Task: estimate the HISS+SOC result for AlAsSiSe [P3m1] (+2% uniaxial strain along [11-20]).
Answer: calculated Eg^dir 2.560 eV

Q: What does PBEsol give for S7TeTi4 [R3m]?
A: The VRH shear modulus G is 26.76 GPa, the VRH Young's modulus is 68.28 GPa, the stiffness matrix element C11 is 80.38 GPa, the stiffness matrix element C12 is 32.26 GPa, the stiffness matrix element C13 is 33.03 GPa and the stiffness matrix element C33 is 101.5 GPa.

Q: What does r2SCAN give for CFe2NiZn [P4/mmm]?
A: The magnetic moment per atom is 1.0 μB per atom.

Task: estimate the PBEsol result for GaMnPtRh [F-43m].
Answer: magnetic moment per atom 1.1 μB per atom

Q: What does optB88-vdW give for PtS3SeW [Cm]?
A: The average volume per atom is 20 A^3/atom.

Q: What does PBEsol give for B3CPd8 [P422]?
A: The lowest Γ-point phonon frequency excluding acoustic modes (imaginary reported as negative) is -138.7 1/cm.

Q: What does PET-OMat-S (machine-learned potential) give for Ca2EuLa3Zn3In3 [Imm2]?
A: The formation enthalpy is -0.4 eV/atom.

Task: estimate the optPBE-vdW result for TiTe3 (titanium tritelluride) [P2_1/m].
Answer: density of states N(E) averaged over approximately EF ± 0.4 eV 0.404 states/eV per atom

Task: estimate the PBEsol result for FeSbV [P6_3/mmc] (+3% uniaxial strain along [1-100]) (remark: doubtful).
Answer: magnetic moment per atom 0.0 μB per atom

Q: What does PET-OMat-S+D3(BJ) (machine-learned potential) give for ScSb3SeTe5 [Pm] (remark: without LO-TO splitting)?
A: The ω_max(Γ) is 225 1/cm.

Task: estimate the LDA result for CaInSe2 [P4/mmm].
Answer: average volume per atom 24 A^3/atom

Q: What does r2SCAN give for AlInScZr [I4/mmm]?
A: The average volume per atom is 21 A^3/atom.

Q: What does LDA give for GeSi5 [I-4m2]?
A: The calculated Eg^dir is 0.468 eV.

Task: estimate the r2SCAN result for Ga3Ge2RhZr3 [P-62m].
Answer: calculated band gap Eg 0.0 eV

Q: What does r2SCAN give for CoNb3 [Pm-3n] (remark: doubtful: a missing or small moment may come from starting with too little spin, or none)?
A: The density of states N(E) averaged over approximately EF ± 0.2 eV is 0.750 states/eV per atom.

Q: What does r2SCAN+SOC give for Au2In5Sn3 [P1] (remark: doubtful: it includes the strain energy of another functional's geometry)?
A: The formation enthalpy is -0.1 eV/atom.

Q: What does HSE06 give for Al4As2NP [P3m1]?
A: The compression modulus is 93 GPa.

Q: What does PET-OMat-S (machine-learned potential) give for GeSi2Sn [Fmm2]?
A: The average volume per atom is 26 A^3/atom.

Q: What does LDA give for Cd2MgTe4Zn [Pm]?
A: The hole effective mass mh* harmonically averaged over directions is 0.241 m_e and the excess enthalpy over a mechanical mixture of Pmc21 MgCdTe2 and Pmc21 ZnCdTe2 is 6.336 meV/atom.

Q: What does HSE06 give for C2GeSi5 [Pmm2]?
A: The formation enthalpy is 0.2 eV/atom.

Task: estimate the vdW-DF3-opt2 result for BaGeSi [P-6m2].
Answer: density of states N(E) averaged over approximately EF ± 0.2 eV 0.506 states/eV per atom

Task: estimate the r2SCAN result for AuLaOSe [P4/nmm].
Answer: lowest Γ-point phonon frequency excluding acoustic modes (imaginary reported as negative) -74.94 1/cm

Q: What does PET-OMat-S (machine-learned potential) give for Ag2GePbSr [Imm2] (on the lattice of SrAg2GaGe)?
A: The lowest Γ-point phonon frequency excluding acoustic modes (imaginary reported as negative) is 52.28 1/cm.

Task: estimate the r2SCAN result for In2PtAg [P4/mmm] (remark: doubtful).
Answer: average Fermi velocity 9.987 10⁵ m/s